DFT results

CsNdHgTe3 [Cmcm], (010) surface by r2SCAN+rVV10 (remark: 4f levels left out) → ionization energy 3.1 eV